Computed values

Formula & Space group & Functional & Result \\
\hline
SbTe2 & P-3m1 & r2SCAN+D4 & formation energy 0.0 eV/atom \\
B2 Co2 Zr1 (001) & I4/mmm & r2SCAN & adsorption energy of whole NH3 in r2SCAN -1.31 eV \\
Co1 La3 Sn7 & Amm2 & r2SCAN+rVV10 & elongation of the equilibrium shape 1.03; flatness of the equilibrium shape 1.058; share of the equilibrium shape on its main form of face 27 %; mean surface energy of the equilibrium shape 0.99 J/m²; formation energy of a 5 nm particle -0.435 eV per atom; sphericity of the equilibrium shape 0.95 \\
Ga5 Mn2 Sc1 & I4/mmm & r2SCAN+rVV10 & magnetic moment 0.0 μB/atom \\